Simulation summary

1. monoclinic zirconium(IV) oxide, Ca substitutional on Zr next to a Ta substitutional on Zr (Ca_Zr–Ta_Zr), charge -2, spin 1/2, about C1 symmetry, nucleus: Zr with 7 O at 2.07 to 2.27 Å, 3.46 Å from the atom with the most spin: HSE (remark: hardly checked against measurements for such a metal; the isotropic part is numerically unsure by about 3 MHz; the isotropic part lacks core polarization) A(⁹¹Zr) principal value (smallest in magnitude) -4.54 MHz, ⁹¹Zr principal hyperfine coupling constant of intermediate magnitude -4.81 MHz, zirconium-91 principal hyperfine coupling (largest in magnitude) -6.26 MHz
2. HfO2 (hafnium(IV) oxide) (Pca2_1), Zr substitutional on Hf next to interstitial O (Zr_Hf–O_i), charge -1, spin 1/2, about C1 symmetry, nucleus: Zr with 8 O at 2.05 to 2.32 Å, part of the defect, 4.3 Å from the atom with the most spin: HSE (remark: this charge is never the stable one; the isotropic part is numerically unsure by about 3 MHz; the electron may be partly the host's own; the isotropic part lacks core polarization) A(⁹¹Zr) principal value (smallest in magnitude) -4.39 MHz, ⁹¹Zr principal hyperfine coupling constant of intermediate magnitude -4.56 MHz, zirconium-91 principal hyperfine coupling (largest in magnitude) -18.7 MHz
3. HfZrO4 (hafnium zirconate) (Pc), Al substitutional on Zr next to a Ta substitutional on Hf (Al_Zr–Ta_Hf), polar orthorhombic phase, Hf and Zr in alternate (001) planes, charge -1, spin 1/2, about C1 symmetry, nucleus: Zr with 7 O at 2.05 to 2.31 Å, 3.43 Å from the atom with the most spin: HSE (remark: hardly checked against measurements for such a metal; the isotropic part is numerically unsure by about 3 MHz; the isotropic part lacks core polarization) A(⁹¹Zr) principal value (smallest in magnitude) -2.78 MHz, ⁹¹Zr principal hyperfine coupling constant of intermediate magnitude -3.52 MHz, zirconium-91 principal hyperfine coupling (largest in magnitude) -3.90 MHz